Relaxed structures from a DFT study of interstitial Na at the threading edge (a-type) dislocation in AlN (P63mc)

They can include metastable forms and reference structures, such as a clean host or a free molecule. Learned potentials proposed many of the starting structures, and made any amorphous part.

The defect in the dipole's cell (Al340N340Na, charge -1), relaxed in r2SCAN:
681
Lattice="26.4386 0 -0.0002 1.6211 26.9622 -0.0001 0 0 9.9566" pbc="T T T"
Al 23.679 13.571 0.001
Al 26.613 13.747 0
Al 25.107 16.366 0.013
Al 1.565 16.639 0.006
Al 26.402 19.296 0.024
Al 23.551 18.831 0.114
N 11.756 8.728 1.848
N 8.987 9.05 1.814
N 10.483 11.604 1.85
N 19.29 16.402 1.838
N 20.784 18.929 1.754
N 17.985 19.36 1.834
N 15.031 19.535 1.849
N 19.847 21.954 1.752
N 16.776 22.146 1.831
N 22.185 0.13 1.885
N 18.896 0.177 1.887
N 25.519 0.271 1.897
N 2.401 0.444 1.891
N 15.578 0.364 1.877
N 5.709 0.61 1.89
N 12.264 0.568 1.88
N 8.986 0.672 1.886
N 20.566 2.804 1.884
N 23.806 2.821 1.889
N 0.653 2.945 1.893
N 17.318 2.89 1.884
N 3.969 3.116 1.893
N 14.018 3.069 1.884
N 7.324 3.314 1.893
N 10.668 3.295 1.888
N 19.01 5.504 1.884
N 22.187 5.469 1.886
N 25.377 5.517 1.89
N 15.804 5.623 1.887
N 2.17 5.652 1.896
N 12.523 5.841 1.894
N 5.47 5.869 1.902
N 8.995 6.243 1.925
N 20.662 8.176 1.878
N 23.724 8.178 1.883
N 17.619 8.267 1.875
N 26.777 8.273 1.885
N 14.629 8.446 1.87
N 3.34 8.461 1.88
N 6.213 8.75 1.852
N 19.214 10.938 1.869
N 22.194 10.876 1.875
N 25.178 10.937 1.881
N 1.687 11.115 1.882
N 16.271 11.113 1.866
N 4.593 11.362 1.872
N 13.373 11.356 1.862
N 7.49 11.608 1.853
N 20.719 13.599 1.862
N 23.67 13.596 1.879
N 17.796 13.775 1.858
N 26.591 13.774 1.886
N 3.064 14.008 1.882
N 14.896 14.019 1.861
N 5.992 14.221 1.87
N 11.974 14.223 1.86
N 8.985 14.293 1.862
N 22.193 16.238 1.863
N 25.076 16.417 1.892
N 1.541 16.661 1.895
N 16.411 16.691 1.853
N 4.484 16.864 1.88
N 13.474 16.876 1.858
N 7.477 16.968 1.872
N 10.487 16.971 1.865
N 23.516 19.071 1.939
N 26.379 19.302 1.917
N 2.907 19.502 1.884
N 5.93 19.623 1.879
N 12.024 19.638 1.863
N 8.98 19.669 1.872
N 27.523 22.073 1.89
N 4.253 22.225 1.889
N 7.406 22.316 1.881
N 10.547 22.331 1.873
N 13.675 22.269 1.86
N 22.128 24.375 1.898
N 25.572 24.542 1.905
N 18.73 24.631 1.863
N 2.473 24.745 1.892
N 15.431 24.835 1.866
N 5.744 24.898 1.888
N 8.977 24.978 1.883
N 12.194 24.956 1.875
N 24.267 21.811 2.206
Al 19.278 18.159 2.433
Al 16.446 18.49 2.442
Al 20.821 20.604 2.35
Al 18.207 21.157 2.424
Al 15.187 21.321 2.441
Al 20.355 23.697 2.416
Al 17.022 23.924 2.43
Al 13.781 24.058 2.447
Al 18.822 26.42 2.449
Al 22.187 1.937 2.462
Al 18.933 1.983 2.462
Al 25.472 2.057 2.472
Al 2.341 2.227 2.473
Al 15.637 2.158 2.459
Al 5.672 2.406 2.47
Al 12.309 2.369 2.461
Al 8.991 2.482 2.465
Al 20.592 4.599 2.468
Al 23.79 4.615 2.472
Al 0.581 4.729 2.476
Al 17.385 4.685 2.467
Al 3.856 4.896 2.478
Al 14.126 4.857 2.468
Al 7.22 5.1 2.494
Al 10.776 5.081 2.491
Al 19.111 7.297 2.472
Al 22.193 7.261 2.475
Al 25.281 7.309 2.48
Al 1.911 7.437 2.483
Al 16.056 7.414 2.473
Al 4.908 7.628 2.483
Al 13.063 7.604 2.475
Al 7.726 7.931 2.488
Al 10.235 7.911 2.481
Al 20.687 9.964 2.475
Al 23.704 9.966 2.481
Al 17.691 10.059 2.47
Al 26.705 10.065 2.484
Al 14.741 10.242 2.468
Al 3.223 10.256 2.481
Al 6.122 10.52 2.473
Al 11.844 10.504 2.465
Al 8.985 10.746 2.467
Al 19.212 12.72 2.468
Al 22.195 12.652 2.479
Al 25.179 12.718 2.488
Al 1.678 12.909 2.485
Al 16.277 12.906 2.463
Al 4.589 13.148 2.479
Al 13.373 13.144 2.463
Al 7.503 13.357 2.475
Al 10.463 13.354 2.47
Al 20.7 15.36 2.468
Al 23.684 15.359 2.498
Al 17.776 15.558 2.454
Al 26.603 15.562 2.499
Al 3.07 15.803 2.487
Al 14.885 15.813 2.457
Al 6.003 15.996 2.478
Al 11.956 15.997 2.465
Al 8.981 16.063 2.472
Al 22.171 17.96 2.502
Al 25.062 18.186 2.542
Al 1.488 18.466 2.495
Al 4.445 18.653 2.48
Al 7.462 18.75 2.473
Al 13.498 18.662 2.456
Al 10.492 18.752 2.465
Al 26.021 21.103 2.483
Al 2.707 21.288 2.472
Al 5.847 21.409 2.472
Al 12.092 21.425 2.455
Al 8.976 21.455 2.465
Al 23.962 23.591 2.509
Al 27.297 23.84 2.465
Al 4.138 24.006 2.469
Al 7.373 24.103 2.466
Al 10.576 24.121 2.459
Al 22.163 26.222 2.452
Al 25.503 26.334 2.459
Al 2.395 26.522 2.471
Al 15.502 26.625 2.45
Al 5.702 26.686 2.468
Al 8.975 26.774 2.463
Al 12.225 26.754 2.457
Al 23.337 20.588 3.156
N 21.325 20.706 4.057
N 7.696 7.837 4.338
N 10.268 7.826 4.335
N 11.841 10.476 4.346
N 8.985 10.716 4.323
N 7.513 13.335 4.349
N 10.456 13.332 4.345
N 20.71 15.36 4.345
N 17.78 15.554 4.341
N 14.878 15.791 4.347
N 11.95 15.98 4.35
N 19.354 18.192 4.308
N 16.469 18.469 4.331
N 13.508 18.649 4.348
N 18.354 21.128 4.335
N 15.231 21.314 4.349
N 20.371 23.687 4.338
N 17.036 23.92 4.347
N 18.929 2.007 4.373
N 22.189 1.972 4.376
N 25.476 2.096 4.379
N 15.634 2.182 4.371
N 2.347 2.262 4.381
N 5.68 2.437 4.384
N 12.306 2.393 4.376
N 8.993 2.504 4.38
N 20.592 4.617 4.373
N 23.79 4.637 4.376
N 17.387 4.701 4.372
N 0.579 4.753 4.379
N 3.854 4.921 4.383
N 14.13 4.877 4.375
N 7.239 5.133 4.389
N 10.76 5.114 4.383
N 19.115 7.298 4.365
N 22.193 7.266 4.369
N 25.277 7.313 4.371
N 1.898 7.432 4.37
N 16.07 7.406 4.361
N 4.877 7.604 4.361
N 13.095 7.58 4.354
N 17.687 10.048 4.358
N 20.685 9.958 4.363
N 23.705 9.959 4.369
N 26.711 10.052 4.371
N 3.229 10.235 4.368
N 14.737 10.224 4.356
N 6.127 10.49 4.352
N 22.195 12.643 4.363
N 19.206 12.71 4.353
N 25.19 12.7 4.372
N 1.696 12.882 4.373
N 16.267 12.89 4.352
N 4.606 13.124 4.365
N 13.36 13.122 4.351
N 23.699 15.339 4.373
N 26.626 15.525 4.383
N 3.09 15.776 4.374
N 6.018 15.977 4.362
N 8.985 16.048 4.354
N 22.259 17.972 4.353
N 25.104 18.131 4.405
N 1.521 18.433 4.381
N 4.465 18.636 4.373
N 7.473 18.741 4.365
N 10.499 18.744 4.357
N 26.127 21.071 4.412
N 2.744 21.285 4.381
N 5.862 21.411 4.376
N 12.108 21.424 4.359
N 8.986 21.458 4.367
N 23.94 23.659 4.446
N 27.313 23.874 4.385
N 4.15 24.03 4.382
N 7.381 24.12 4.375
N 10.583 24.133 4.367
N 13.788 24.066 4.359
N 22.166 26.261 4.372
N 18.822 26.437 4.364
N 25.51 26.389 4.374
N 2.404 26.564 4.382
N 15.501 26.644 4.365
N 5.711 26.716 4.38
N 8.981 26.796 4.376
N 12.226 26.772 4.37
Al 18.914 0.191 4.941
Al 15.588 0.381 4.942
Al 12.268 0.585 4.944
Al 8.986 0.688 4.949
Al 17.325 2.904 4.947
Al 14.023 3.088 4.946
Al 7.323 3.336 4.947
Al 10.668 3.317 4.942
Al 15.818 5.628 4.946
Al 12.537 5.845 4.93
Al 5.452 5.875 4.937
Al 8.985 6.296 4.853
Al 11.753 8.692 4.947
Al 8.986 8.99 4.936
Al 19.308 16.417 4.943
Al 16.405 16.669 4.941
Al 20.897 19.038 4.903
Al 18.022 19.331 4.921
Al 15.053 19.518 4.941
Al 20.098 21.9 4.879
Al 16.857 22.132 4.935
Al 13.7 22.27 4.944
Al 18.761 24.631 4.925
Al 15.446 24.843 4.937
Al 12.199 24.968 4.946
Al 22.2 0.156 4.954
Al 25.514 0.297 4.959
Al 2.395 0.47 4.961
Al 5.706 0.63 4.955
Al 20.572 2.817 4.952
Al 23.809 2.839 4.955
Al 0.649 2.966 4.958
Al 3.964 3.138 4.956
Al 19.017 5.509 4.952
Al 22.189 5.475 4.956
Al 25.373 5.526 4.958
Al 2.157 5.661 4.955
Al 20.664 8.172 4.96
Al 23.724 8.174 4.964
Al 17.624 8.258 4.957
Al 26.774 8.267 4.966
Al 3.333 8.447 4.966
Al 14.636 8.429 4.955
Al 6.217 8.713 4.954
Al 19.21 10.929 4.959
Al 22.195 10.867 4.967
Al 25.185 10.924 4.973
Al 1.698 11.097 4.971
Al 16.264 11.097 4.955
Al 4.605 11.341 4.965
Al 13.361 11.332 4.953
Al 7.5 11.58 4.958
Al 10.47 11.574 4.954
Al 20.718 13.594 4.962
Al 23.68 13.582 4.98
Al 17.789 13.766 4.952
Al 26.613 13.751 4.98
Al 3.082 13.99 4.972
Al 14.881 13.996 4.95
Al 6.005 14.203 4.965
Al 11.96 14.202 4.954
Al 8.984 14.278 4.958
Al 22.214 16.24 4.977
Al 25.111 16.385 5.01
Al 1.56 16.651 4.982
Al 4.495 16.852 4.972
Al 13.467 16.859 4.95
Al 7.48 16.958 4.963
Al 10.484 16.96 4.956
Al 26.421 19.302 5
Al 2.915 19.499 4.982
Al 5.931 19.621 4.969
Al 12.031 19.632 4.952
Al 8.982 19.667 4.96
Al 27.555 22.088 4.999
Al 4.253 22.235 4.971
Al 7.406 22.324 4.962
Al 10.554 22.336 4.953
Al 22.192 24.418 4.95
Al 25.589 24.59 4.981
Al 2.465 24.771 4.968
Al 5.74 24.917 4.961
Al 8.977 24.992 4.954
Al 23.647 19.027 5.122
Al 24.468 21.843 5.098
N 14.63 8.447 6.848
N 6.214 8.75 6.831
N 11.757 8.728 6.826
N 8.987 9.05 6.792
N 19.214 10.94 6.846
N 16.273 11.116 6.845
N 13.373 11.356 6.84
N 7.49 11.608 6.832
N 10.483 11.604 6.828
N 20.718 13.6 6.84
N 17.801 13.786 6.838
N 14.897 14.019 6.839
N 5.993 14.221 6.848
N 11.975 14.223 6.838
N 8.986 14.294 6.841
N 22.192 16.229 6.838
N 19.307 16.431 6.82
N 16.413 16.691 6.83
N 13.477 16.876 6.837
N 7.479 16.968 6.85
N 10.489 16.971 6.843
N 20.845 19.04 6.772
N 18.004 19.346 6.801
N 15.047 19.529 6.827
N 12.032 19.637 6.841
N 20.151 21.851 6.797
N 16.873 22.115 6.829
N 13.704 22.262 6.842
N 18.759 24.596 6.838
N 15.448 24.819 6.845
N 22.192 0.14 6.873
N 18.902 0.177 6.855
N 25.527 0.288 6.869
N 2.403 0.446 6.87
N 15.586 0.354 6.854
N 5.71 0.609 6.868
N 12.269 0.562 6.859
N 8.988 0.67 6.865
N 20.567 2.806 6.863
N 23.808 2.826 6.868
N 17.319 2.889 6.86
N 0.657 2.95 6.869
N 3.97 3.117 6.871
N 14.021 3.066 6.862
N 7.325 3.314 6.871
N 10.67 3.292 6.867
N 19.01 5.504 6.862
N 22.187 5.47 6.864
N 25.377 5.519 6.869
N 15.805 5.623 6.864
N 2.172 5.653 6.873
N 12.524 5.84 6.872
N 5.47 5.869 6.88
N 8.995 6.243 6.903
N 20.662 8.177 6.856
N 23.724 8.178 6.861
N 17.619 8.268 6.853
N 26.778 8.274 6.863
N 3.341 8.462 6.858
N 22.194 10.877 6.853
N 25.178 10.937 6.86
N 1.688 11.115 6.86
N 4.593 11.363 6.85
N 23.671 13.596 6.857
N 26.594 13.774 6.866
N 3.066 14.009 6.86
N 25.082 16.423 6.889
N 1.547 16.664 6.868
N 4.487 16.864 6.858
N 23.519 19.074 6.933
N 26.385 19.3 6.869
N 2.908 19.501 6.869
N 5.932 19.623 6.858
N 8.983 19.669 6.85
N 24.379 21.93 6.923
N 27.533 22.072 6.885
N 4.254 22.223 6.868
N 7.409 22.315 6.86
N 10.556 22.329 6.852
N 22.128 24.404 6.85
N 25.627 24.6 6.871
N 2.48 24.749 6.873
N 5.746 24.898 6.867
N 8.98 24.977 6.861
N 12.201 24.951 6.854
Al 22.188 1.945 7.447
Al 18.931 1.982 7.438
Al 15.64 2.152 7.436
Al 5.673 2.406 7.448
Al 12.312 2.365 7.439
Al 8.992 2.48 7.444
Al 20.591 4.601 7.447
Al 17.384 4.684 7.444
Al 14.127 4.855 7.446
Al 17.691 10.06 7.448
Al 14.742 10.244 7.446
Al 11.844 10.504 7.443
Al 8.985 10.746 7.445
Al 19.213 12.722 7.444
Al 16.281 12.912 7.44
Al 13.374 13.145 7.442
Al 10.464 13.354 7.448
Al 20.703 15.365 7.442
Al 17.789 15.576 7.43
Al 14.89 15.814 7.435
Al 11.958 15.998 7.444
Al 22.216 17.97 7.436
Al 19.341 18.214 7.397
Al 16.47 18.491 7.421
Al 13.509 18.664 7.433
Al 10.497 18.753 7.443
Al 18.39 21.113 7.376
Al 15.238 21.313 7.415
Al 12.107 21.423 7.432
Al 8.981 21.455 7.443
Al 20.412 23.674 7.396
Al 17.049 23.903 7.412
Al 7.374 24.103 7.445
Al 10.58 24.12 7.437
Al 13.791 24.052 7.426
Al 22.165 26.229 7.443
Al 18.835 26.403 7.421
Al 15.509 26.615 7.427
Al 5.703 26.686 7.447
Al 8.977 26.773 7.442
Al 12.228 26.75 7.435
Al 25.477 2.066 7.452
Al 2.342 2.228 7.451
Al 23.79 4.618 7.451
Al 0.583 4.732 7.455
Al 3.857 4.896 7.457
Al 7.22 5.1 7.472
Al 10.778 5.079 7.469
Al 19.111 7.298 7.451
Al 22.193 7.262 7.454
Al 25.281 7.311 7.458
Al 1.912 7.438 7.462
Al 16.056 7.414 7.45
Al 4.909 7.628 7.462
Al 13.064 7.604 7.453
Al 7.726 7.93 7.466
Al 10.235 7.91 7.46
Al 20.687 9.965 7.452
Al 23.704 9.966 7.458
Al 26.706 10.066 7.462
Al 3.223 10.256 7.459
Al 6.122 10.52 7.451
Al 22.195 12.655 7.455
Al 25.18 12.719 7.465
Al 1.679 12.91 7.463
Al 4.59 13.148 7.457
Al 7.504 13.357 7.453
Al 23.686 15.362 7.469
Al 26.605 15.568 7.472
Al 3.071 15.804 7.463
Al 6.005 15.996 7.457
Al 8.983 16.063 7.45
Al 25.022 18.235 7.496
Al 1.476 18.468 7.477
Al 4.446 18.652 7.461
Al 7.464 18.75 7.452
Al 21.487 20.641 7.474
Al 25.972 21.081 7.512
Al 2.702 21.286 7.47
Al 5.847 21.408 7.452
Al 23.979 23.65 7.469
Al 27.298 23.84 7.459
Al 4.139 24.005 7.45
Al 25.52 26.357 7.466
Al 2.395 26.526 7.451
N 15.63 2.185 9.348
N 17.383 4.707 9.349
N 19.115 7.298 9.343
N 22.193 7.265 9.347
N 25.277 7.313 9.35
N 1.898 7.433 9.348
N 16.068 7.407 9.338
N 4.877 7.603 9.339
N 13.094 7.58 9.332
N 7.696 7.837 9.316
N 10.268 7.826 9.313
N 17.684 10.046 9.336
N 20.684 9.956 9.341
N 23.705 9.957 9.347
N 26.711 10.051 9.349
N 3.23 10.235 9.346
N 14.736 10.224 9.334
N 6.128 10.489 9.33
N 11.84 10.476 9.324
N 8.984 10.716 9.302
N 22.192 12.637 9.341
N 19.199 12.702 9.33
N 16.264 12.888 9.329
N 4.608 13.122 9.343
N 13.359 13.122 9.329
N 7.513 13.335 9.327
N 10.455 13.332 9.323
N 20.689 15.338 9.322
N 17.77 15.55 9.316
N 14.875 15.791 9.325
N 6.017 15.977 9.341
N 8.984 16.048 9.333
N 11.948 15.98 9.328
N 22.2 17.909 9.316
N 19.327 18.182 9.273
N 16.463 18.47 9.314
N 13.504 18.65 9.326
N 7.47 18.741 9.343
N 10.497 18.744 9.335
N 21.424 20.704 9.326
N 18.354 21.118 9.283
N 15.228 21.312 9.32
N 12.107 21.424 9.335
N 8.985 21.458 9.345
N 20.367 23.706 9.318
N 17.037 23.924 9.327
N 23.865 23.95 9.305
N 10.582 24.133 9.345
N 13.788 24.067 9.337
N 18.813 26.446 9.337
N 15.499 26.645 9.341
N 12.225 26.772 9.348
N 18.916 2.026 9.35
N 22.188 1.978 9.357
N 25.483 2.103 9.36
N 2.347 2.261 9.36
N 5.68 2.436 9.362
N 12.305 2.394 9.354
N 8.992 2.504 9.358
N 20.591 4.62 9.351
N 23.791 4.638 9.355
N 0.581 4.755 9.357
N 3.854 4.921 9.362
N 14.128 4.878 9.353
N 7.239 5.133 9.367
N 10.76 5.114 9.361
N 25.19 12.697 9.35
N 1.696 12.882 9.351
N 23.691 15.326 9.351
N 26.626 15.525 9.359
N 3.092 15.77 9.352
N 25.059 18.141 9.388
N 1.505 18.408 9.367
N 4.458 18.635 9.352
N 26.119 20.968 9.354
N 2.732 21.285 9.371
N 5.858 21.412 9.355
N 27.288 23.866 9.373
N 4.145 24.029 9.361
N 7.379 24.12 9.353
N 22.115 26.325 9.359
N 25.533 26.419 9.374
N 2.403 26.56 9.362
N 5.711 26.715 9.359
N 8.98 26.796 9.354
Al 8.985 6.296 9.831
Na 23.896 21.734 9.779
Al 20.059 21.905 9.815
Al 22.194 0.148 9.918
Al 18.892 0.217 9.923
Al 25.52 0.301 9.941
Al 15.583 0.385 9.918
Al 2.394 0.466 9.938
Al 5.705 0.629 9.933
Al 12.266 0.586 9.922
Al 8.985 0.688 9.927
Al 20.569 2.817 9.928
Al 23.81 2.837 9.932
Al 17.318 2.913 9.926
Al 0.652 2.968 9.937
Al 3.964 3.137 9.934
Al 14.021 3.09 9.923
Al 7.322 3.336 9.925
Al 10.668 3.318 9.92
Al 19.016 5.509 9.93
Al 22.189 5.474 9.935
Al 25.373 5.526 9.936
Al 15.815 5.631 9.924
Al 2.158 5.662 9.934
Al 12.536 5.846 9.908
Al 5.452 5.875 9.915
Al 20.663 8.17 9.938
Al 23.724 8.173 9.942
Al 17.622 8.257 9.935
Al 26.775 8.266 9.945
Al 3.334 8.447 9.944
Al 14.635 8.43 9.933
Al 6.217 8.713 9.932
Al 11.752 8.693 9.926
Al 8.986 8.99 9.914
Al 19.207 10.924 9.938
Al 22.194 10.863 9.945
Al 1.699 11.096 9.949
Al 16.262 11.095 9.932
Al 4.606 11.339 9.943
Al 13.36 11.332 9.931
Al 7.5 11.58 9.936
Al 10.47 11.575 9.932
Al 20.71 13.579 9.94
Al 17.785 13.763 9.927
Al 14.879 13.996 9.928
Al 6.005 14.203 9.943
Al 11.959 14.202 9.932
Al 8.983 14.278 9.936
Al 19.295 16.411 9.911
Al 16.401 16.67 9.917
Al 4.493 16.851 9.949
Al 13.464 16.86 9.927
Al 7.479 16.959 9.941
Al 10.482 16.961 9.934
Al 20.862 19.015 9.855
Al 18.016 19.337 9.888
Al 15.047 19.521 9.916
Al 5.925 19.621 9.946
Al 12.029 19.632 9.929
Al 8.979 19.667 9.938
Al 16.856 22.129 9.882
Al 27.471 22.051 9.936
Al 4.241 22.233 9.947
Al 7.403 22.323 9.939
Al 10.552 22.336 9.93
Al 13.698 22.27 9.916
Al 22.187 24.478 9.908
Al 18.76 24.641 9.902
Al 25.52 24.571 9.929
Al 2.447 24.757 9.94
Al 15.445 24.845 9.914
Al 5.735 24.915 9.938
Al 8.976 24.992 9.932
Al 12.198 24.968 9.924
Al 25.186 10.921 9.951
Al 3.084 13.987 9.95
Al 22.189 16.191 9.954
Al 2.897 19.496 9.951
